Simulation summary

## trigonal iron(II) bromide (FeBr2) (P-3m1)
RPBE results
remark: it relaxed far from the starting structure
spin moment of Fe: 3.53 μB
measured: ordered moment 4.2 μB (for Fe, 4.2 K)

## cubic calcium iron antimonide (CaFe4Sb12) (Im-3)
AM05 results
spin moment of Fe: 0.50 μB